Crystal, Space group, Case, Method, Remark, Result
Sc3FeIn3Ge2, P31m, "neutral In-on-Sc antisite, 27-atom cell, from the pure elements", vdW-DF2, doubtful: it includes the strain energy of another functional's geometry, E_form 2.56 eV
CoSn2 (cobalt distannide), "I4/mcm, No. 140", "(101) slab, 6.1 Å film", r2SCAN+rVV10, -, density of states within about 0.2 eV of the Fermi energy 0.647 states/eV per atom
ordered In1.5Al0.5O3, "P-6m2, No. 187", -, SevenNet-0 (machine-learned potential), -, formation energy per atom -1.89 eV per atom
SrNiSn3, "I4mm, No. 107", "zirconium dopant on a strontium site, 1 in 5", vdW-DF3-opt2, -, density of states within about 0.4 eV of the Fermi energy 0.433 states/eV per atom